First-principles data

When a sheet of ZrSSe (P3m1) (2 layers) is calculated with DFT (LDA) (remark: doubtful), the ionization potential is 5.99 eV.